First-principles data

Formula	Symmetry	System	Theory	Result
trigonal Mg2PbH6	P-31m	-	r2SCAN	compression modulus 43 GPa
CaBi2TiO6	P-6m2	-	HSE06	density ρ 6.689 g/cm3; mean nearest-neighbour (NN) spacing 2.096 Å; a-axis lattice constant 3.733 Å; c-axis lattice parameter 12.38 Å; average Ti-site bond length (5 nearest neighbors) 2.017 Å
AgCu	P21/m	+0.75% uniaxial strain along [001]	EAM (force field)	strain energy 0.203 meV/atom; σ (uniaxial, tension positive) 0.591 GPa
rhombohedral Ti2GaC	R3m	-1% strain applied along the [1-100] axis	SevenNet-0 (machine-learned potential)	cell volume per atom 13.8 Å^3/atom
hexagonal Pt3Ge	P63/mmc	-	r2SCAN	average DOS within approximately ±0.2 eV of the Fermi level 0.608 states/eV per atom
trigonal Zn3Hg5Se4Te4	P3m1	Cm chemical order, 50% hetero-pairs	PET-MAD-S 1.6 (machine-learned potential)	lowest zone-center optical phonon frequency (negative if imaginary) 13.33 1/cm
orthorhombic Sr9Cd4Bi9	Pbam	-	HISS	average DOS within approximately ±0.4 eV of the Fermi level 0.238 states/eV per atom
tetragonal Hg2GeSiP4	I-4	-	PBEsol	formation energy per atom -0.04 eV per atom